Calculated properties

Task: estimate the r2SCAN+rVV10 result for La5Bi2Sb2 [Cmce].
Answer: distance between the nearest lanthanum and antimony atoms 3.25 Å and distance between the nearest lanthanum and bismuth atoms 3.31 Å

Task: estimate the r2SCAN meta-GGA result for monoclinic Sc8As4S3 [C2/m].
Answer: distance between the nearest scandium and arsenic atoms 2.64 Å and distance between the nearest scandium and sulfur atoms 2.64 Å

Task: estimate the r2SCAN meta-GGA result for monoclinic Mg-In-Ga compound Mg2In6Ga [C2/m].
Answer: distance between the nearest indium and gallium atoms 2.86 Å, distance between the nearest magnesium and gallium atoms 2.95 Å, first-neighbor distance r(In–In) 3.05 Å and distance between the nearest magnesium and indium atoms 3.05 Å

Q: What does r2SCAN+rVV10 give for monoclinic Zn(HSeO3)2·2H2O [P21/c]?
A: The distance between the nearest hydrogen and oxygen atoms is 0.98 Å, the distance between the nearest selenium and oxygen atoms is 1.68 Å and the distance between the nearest zinc and oxygen atoms is 2.06 Å.

Q: What does r2SCAN+rVV10 give for monoclinic iron gold telluride (FeAuTe4) [C2/m]?
A: The distance between the nearest iron and tellurium atoms is 2.67 Å and the distance between the nearest gold and tellurium atoms is 2.70 Å.

Q: What does r2SCAN meta-GGA give for hexagonal Y-Ni-Ga compound YNi4Ga [P-6m2]?
A: The first-neighbor distance r(Ni–Ni) is 2.39 Å, the distance between the nearest nickel and gallium atoms is 2.42 Å and the distance between the nearest yttrium and nickel atoms is 2.89 Å.

Q: What does r2SCAN meta-GGA give for monoclinic Ba-In-Sn compound Ba3In4Sn7 [C2/m]?
A: The distance between the nearest indium and tin atoms is 2.93 Å, the first-neighbor distance r(Sn–Sn) is 3.09 Å, the distance between the nearest barium and indium atoms is 3.60 Å and the distance between the nearest barium and tin atoms is 3.62 Å.

Q: What does r2SCAN meta-GGA give for cubic Zr-Cu-Au compound ZrCu4Au [F-43m]?
A: The first-neighbor distance r(Cu–Cu) is 2.44 Å, the distance between the nearest copper and gold atoms is 2.87 Å and the distance between the nearest zirconium and copper atoms is 2.87 Å.

Task: estimate the r2SCAN meta-GGA result for CuAlHfS4 [Imma].
Answer: distance between the nearest copper and sulfur atoms 2.30 Å, distance between the nearest aluminum and sulfur atoms 2.43 Å and distance between the nearest hafnium and sulfur atoms 2.53 Å

Q: What does r2SCAN meta-GGA give for triclinic Tl(NO3)2 [P1]?
A: The distance between the nearest nitrogen and oxygen atoms is 1.21 Å and the distance between the nearest thallium and oxygen atoms is 2.26 Å.

Task: estimate the r2SCAN meta-GGA result for orthorhombic lutetium iridium silicide (LuIrSi) [Pnma].
Answer: distance between the nearest iridium and silicon atoms 2.45 Å and distance between the nearest lutetium and silicon atoms 2.86 Å

Task: estimate the r2SCAN+U result for Cr(OH)F [P212121].
Answer: distance between the nearest oxygen and hydrogen atoms 0.98 Å, distance between the nearest hydrogen and fluorine atoms 1.67 Å and distance between the nearest chromium and fluorine atoms 1.98 Å